DFT results

gaseous SnHEt3, name: triethylhydridotin by ωB97X-D3(BJ) => r(Sn-H) (center to ligand) 1.719 Å, r(Sn-C) (center to ligand) 2.142 Å, smallest carbon–tin–carbon angle 108 degrees, largest carbon–tin–carbon bond angle 110 degrees, smallest carbon–tin–hydrogen angle 109 degrees, widest C–Sn–H angle 111 degrees
gas-phase dissociative electron attachment e⁻ + PhCOOH → Ph + HOCO⁻, parent molecule: benzoic acid by ωB97M-V//ωB97X-D3(BJ) (remark: not checked against measurements) => reaction threshold energy from thermochemistry at 0 K 3.15 eV